Calculated properties

S-decorated O vacancy near the interface of amorphous Al₂O₃ on amorphous InGaZnO₄, 0.6 angstroms inside the Al₂O₃ (amorphous) from interface 1 / r2SCAN (remark: one site in one model; one charge is only metastable; the glass itself may hold the carrier; the passivant doesn't stay bonded at the defect; includes a wider rearrangement of the stack; an unsure charge correction; its depth differs with its charge; the same calculation in HSE06 missed its lab check) / E(+6/+4) − EV, with EV of amorphous InGaZnO₄ 0.24 eV
interstitial O near the interface of amorphous SiO2 on amorphous InGaZnO4 (model 2), 4.0 Å into the amorphous InGaZnO4 from interface 2, bonded to 2 In + 1 Zn at charge +2, bonded to 2 In + 1 Zn at charge -2 / TASK (remark: one site in one model; the glass itself may hold the carrier; the defect moves or rebonds away from this site; not converged with the cell's size; the same calculation in HSE06 missed its lab check) / E(0/-2) − EV, with EV of amorphous InGaZnO₄ 0.79 eV
O_i point defect near the interface of a-HfO₂ on a-InGaZnO₄, amorphous InGaZnO₄ layer, 4.5 Å away from interface 2, bonded to 2 oxygen when the charge is +2, and to 1 indium and 2 zinc when it is -2 / TASK (remark: one site in one model; a metastable level in HSE06; the glass itself may hold the carrier; its depth differs with its charge; the same calculation in HSE06 missed its lab check) / E(0/-1) − EV, with EV of amorphous InGaZnO₄ 0.77 eV